Simulation summary

Q: What does r²SCAN-D4//ωB97X-D3(BJ) give for the gas-phase conversion of SiF2(CH3)2 to SiF3CH3 via protonolysis by HF with release of CH4 (remark: the same calculation in ωB97M-V missed its lab check on activation energies)?
A: The activation enthalpy at 298 K (from separated reactants, singlet path) is 112.7 kJ/mol.

Q: What does ωB97M-V//ωB97X-D3(BJ) (ωB97X-V for some structures) give for the gas-phase reaction MoOCl4 + Si(CH3)(OSiH3)3 → Mo(OSi(OSiH3)3)(CH3)Cl4 (second reactant: a molecular model of a methyl; surface modeled: a low-k organosilicate) (remark: not checked against measurements; a lower saddle may exist)?
A: The activation enthalpy at 298 K (from separated reactants, singlet path) is 205.3 kJ/mol.

Task: estimate the ωB97M-V//ωB97X-D3(BJ) result for Al(CH3)2Cl + SiH(CH3)3 → AlH(CH3)Cl + Si(CH3)4 (gas-phase ligand exchange) (remark: not checked against measurements).
Answer: activation enthalpy at 298 K (from separated reactants, singlet path) 93.1 kJ/mol

Task: estimate the ωB97M-V//ωB97X-D3(BJ) result for the gas-phase abstraction Nb(CH3O)5 + NH2 → Nb(CH3O)4(HCHO) + NH3 (remark: this method missed its lab check on activation energies).
Answer: activation enthalpy at 298 K (from separated reactants, doublet path) -20.9 kJ/mol

Task: estimate the r²SCAN-D4//ωB97X-D3(BJ) result for the gas-phase protolysis RuCl4 + (CH3)2NNH2 → Ru(CH3N(CH3)NH)Cl3 + HCl (remark: the same calculation in ωB97M-V missed its lab check on activation energies; the saddle lies below the separated products; a ground state's spin is unsure).
Answer: activation enthalpy at 298 K (from separated reactants, singlet path) -70.1 kJ/mol

Task: estimate the ωB97M-V//PBE0-D3(BJ) result for the gas-phase reaction CF2C(OH)CHC(CF3)OH → CF2CCHC(CF3)O + H2O (remark: this method missed its lab check on main-group barriers).
Answer: activation enthalpy at 298 K (one step) 184.3 kJ/mol

Task: estimate the r²SCAN-D4//ωB97X-D3(BJ) result for the insertion channel of the gas-phase SiCl2 + Nb(CH3)3Cl2 reaction leading to Nb(SiCl2CH3)(CH3)2Cl2 (remark: the same calculation in ωB97M-V missed its lab check on activation energies; a lower saddle may exist).
Answer: activation enthalpy at 298 K (from separated reactants, singlet path) 15.2 kJ/mol

Task: estimate the CCSD(T)//ωB97X-D3(BJ) result for oxygen atom transfer between RhH(CO)3 and N2O to give RhH(O)(CO)3 and N2 in the gas phase (remark: the same calculation in ωB97M-V missed its lab check on activation energies; part of the path wasn't followed, so the barrier may be higher; a far lower saddle may exist; its basis overbinds saddles with such heavy atoms, so the barrier is probably too low).
Answer: activation enthalpy at 298 K (from separated reactants, singlet path) 174.6 kJ/mol

Task: estimate the PBE0-D3(BJ)//ωB97X-D3(BJ) result for the gas-phase ligand exchange HfHCl3 + SiH4 → HfH2Cl2 + SiH3Cl (remark: not checked against measurements; the saddle lies below the separated products).
Answer: activation enthalpy at 298 K (from separated reactants, singlet path) 90.2 kJ/mol

Q: What does CCSD(T)//ωB97X-D3(BJ) (ωB97X-V for some structures) give for WHCl4 + SiH4 → WH2Cl3 + SiH3Cl (gas-phase ligand exchange) (remark: not checked against measurements; strong spin-orbit coupling is left out; its basis overbinds saddles with such heavy atoms, so the barrier is probably too low)?
A: The activation enthalpy at 298 K (from separated reactants, doublet path) is 38.9 kJ/mol.

Q: What does PBE0-D3(BJ)//ωB97X-D3(BJ) give for the gas-phase reaction Al(CH3CH(CH3)O)(CH3)2 + Si(NH2)(OSiH3)3 → Al(CH3CH(CH3)O)(CH3)(NH2) + Si(CH3)(OSiH3)3 (second reactant: a molecular model of an amino group on oxide; surface modeled: silicon oxynitride) (remark: not checked against measurements)?
A: The activation enthalpy at 298 K (from separated reactants, singlet path) is 12.7 kJ/mol.

Task: estimate the CCSD(T)//ωB97X-D3(BJ) result for the silylation channel of the gas-phase RuCl4 + SiHCl3 reaction leading to Ru(SiCl3)Cl3 + HCl (remark: not checked against measurements; a ground state's spin is unsure; its basis overbinds saddles with such heavy atoms, so the barrier is probably too low).
Answer: activation enthalpy at 298 K (from separated reactants, singlet path) 80.1 kJ/mol

Q: What does PW6B95-D3(BJ)//ωB97X-D3(BJ) give for the vapor-phase protonolysis of Ir(Me-amd)(CO)2 with HCOOH, releasing N,N'-dimethylacetamidine (HMe-amd) and leaving Ir(HCOO)(CO)2 (HMe-amd: N,N'-dimethylacetamidine, Me-amd: N,N'-dimethylacetamidinate) (remark: the same calculation in ωB97M-V missed its lab check on activation energies; the saddle lies below the separated products)?
A: The activation enthalpy at 298 K (from separated reactants, singlet path) is 27.4 kJ/mol.

Q: What does PBE0-D3(BJ)//ωB97X-D3(BJ) give for the gas-phase conversion of Ti(OH)I3 to Ti(OH)2I2 via protonolysis by H2O with release of HI (remark: the same calculation in ωB97M-V missed its lab check on activation energies; a structure keeps a stray imaginary mode)?
A: The activation enthalpy at 298 K (from separated reactants, singlet path) is 25.7 kJ/mol.

Q: What does ωB97M-V//ωB97X-D3(BJ) (ωB97X-V for some structures) give for the gas-phase protolysis WH(O)F3 + H2 → WH2(O)F2 + HF (remark: this method missed its lab check on activation energies)?
A: The activation enthalpy at 298 K (from separated reactants, singlet path) is 152.3 kJ/mol.

Task: estimate the r²SCAN-D4//ωB97X-D3(BJ) result for the gas-phase protolysis Pt(MeCp)(CH3)2(OH) + H2O → Pt(MeCp)(CH3)(OH)2 + CH4 (remark: the same calculation in ωB97M-V missed its lab check on activation energies).
Answer: activation enthalpy at 298 K (from separated reactants, singlet path) 137.6 kJ/mol

Task: estimate the PBE0-D3(BJ)//ωB97X-D3(BJ) result for the gas-phase reaction of PtCl2(CO) with PH3 giving the oxidative-addition product PtH(PH2)Cl2(CO) (remark: the same calculation in ωB97M-V missed its lab check on activation energies).
Answer: activation enthalpy at 298 K (from separated reactants, singlet path) -82.2 kJ/mol

Q: What does PBE0-D3(BJ)//ωB97X-D3(BJ) give for the gas-phase reaction Ru(cyclo[CHCHCHCHN])(EtCp) + Si(NH2)4 → Ru(cyclo[CHCHCHCHN])(NHSi(NH2)3) + EtCpH (second reactant: a molecular model of an amino group; surface modeled: silicon nitride; EtCpH: 1-ethylcyclopentadiene) (remark: not checked against measurements; the saddle lies below the separated products; another of the model's groups binds in the highest saddle, which may lie too low)?
A: The activation enthalpy at 298 K (from separated reactants, singlet path) is 172.0 kJ/mol.

Task: estimate the PW6B95-D3(BJ)//ωB97X-D3(BJ) result for VOCl3 + SiH(CH3)3 → VH(O)Cl2 + SiCl(CH3)3 (gas-phase ligand exchange) (remark: not checked against measurements).
Answer: activation enthalpy at 298 K (from separated reactants, singlet path) 67.0 kJ/mol

Q: What does ωB97M-V//ωB97X-D3(BJ) give for the gas-phase reaction MoCp2 + Si(OH)2(OSiH3)2 → MoH(OSi(OH)(OSiH3)2)Cp2 (second reactant: a molecular model of a geminal silanol; surface modeled: silica) (remark: not checked against measurements)?
A: The activation enthalpy at 298 K (from separated reactants, singlet path) is 27.0 kJ/mol.

Task: estimate the PW6B95-D3(BJ)//ωB97X-D3(BJ) result for the gas-phase conversion of GeCl(OCH3)3 to Ge(OCH3)4 via protonolysis by CH3OH with release of HCl (remark: the same calculation in ωB97M-V missed its lab check on activation energies).
Answer: activation enthalpy at 298 K (from separated reactants, singlet path) 51.1 kJ/mol

Q: What does PBE0-D3(BJ)//ωB97X-D3(BJ) give for the gas-phase abstraction Ni(EtCp)2 + CH3 → Ni(cyclo[C(CHCH3)CHCHCHCH])(EtCp) + CH4 (remark: the same calculation in ωB97M-V missed its lab check on activation energies; spin-contaminated; part of the path wasn't followed, so the barrier may be higher)?
A: The activation enthalpy at 298 K (from separated reactants, doublet path) is 10.8 kJ/mol.

Task: estimate the CCSD(T)//ωB97X-D3(BJ) result for the gas-phase conversion of Al(CH3)2(NH2) to Al(CH3)(NH2)2 via protonolysis by NH3 with release of CH4 (remark: the same calculation in ωB97M-V missed its lab check on activation energies).
Answer: activation enthalpy at 298 K (from separated reactants, singlet path) 41.4 kJ/mol

Task: estimate the r²SCAN-D4//ωB97X-D3(BJ) result for the gas-phase addition WOF4 + HBr → W(OH)BrF4 (remark: not checked against measurements).
Answer: activation enthalpy at 298 K (from separated reactants, singlet path) 61.7 kJ/mol

Q: What does r²SCAN-D4//ωB97X-D3(BJ) give for In(CH3)3 + SnCl4 → In(CH3)2Cl + Sn(CH3)Cl3 (gas-phase ligand exchange) (remark: not checked against measurements)?
A: The activation enthalpy at 298 K (from separated reactants, singlet path) is 3.0 kJ/mol.

Q: What does PBE0-D3(BJ)//ωB97X-D3(BJ) give for the gas-phase ligand exchange NbCl5 + GeH4 → NbHCl4 + GeH3Cl (remark: not checked against measurements)?
A: The activation enthalpy at 298 K (from separated reactants, singlet path) is 79.7 kJ/mol.

Q: What does PW6B95-D3(BJ)//ωB97X-D3(BJ) give for the gas-phase conversion of GeCl4 to GeCl3OCH(CH3)2 via protonolysis by CH3CH(CH3)OH with release of HCl (remark: the same calculation in ωB97M-V missed its lab check on activation energies)?
A: The activation enthalpy at 298 K (from separated reactants, singlet path) is 60.2 kJ/mol.

Q: What does PBE0-D3(BJ)//ωB97X-D3(BJ) give for the gas-phase conversion of TaCl5 to Ta(CH3S)Cl4 via protonolysis by CH3SH with release of HCl (remark: the same calculation in ωB97M-V missed its lab check on activation energies; the saddle lies below the separated products)?
A: The activation enthalpy at 298 K (from separated reactants, singlet path) is 5.5 kJ/mol.

Q: What does PW6B95-D3(BJ)//ωB97X-D3(BJ) give for the gas-phase abstraction CoCl2 + SiCl3 → CoCl + SiCl4 (remark: the same calculation in ωB97M-V missed its lab check on activation energies; the saddle lies below the separated products)?
A: The activation enthalpy at 298 K (from separated reactants, triplet path) is -112.7 kJ/mol.

Task: estimate the PW6B95-D3(BJ)//ωB97X-D3(BJ) result for the gas-phase conversion of SiH2Cl2 to PH2SiHCl2 via protonolysis by PH3 with release of H2 (remark: the same calculation in ωB97M-V missed its lab check on activation energies).
Answer: activation enthalpy at 298 K (from separated reactants, singlet path) 216.1 kJ/mol

Task: estimate the PW6B95-D3(BJ)//ωB97X-D3(BJ) result for RuOF4 + SiH(CH3)3 → RuH(O)F3 + SiF(CH3)3 (gas-phase ligand exchange) (remark: not checked against measurements; a lower saddle may exist).
Answer: activation enthalpy at 298 K (from separated reactants, singlet path) 11.4 kJ/mol

Q: What does CCSD(T)//ωB97X-D3(BJ) give for the gas-phase protolysis HfCl3F + HCl → HfCl4 + HF (remark: the same calculation in ωB97M-V missed its lab check on activation energies; its basis overbinds saddles with such heavy atoms, so the barrier is probably too low)?
A: The activation enthalpy at 298 K (from separated reactants, singlet path) is 23.3 kJ/mol.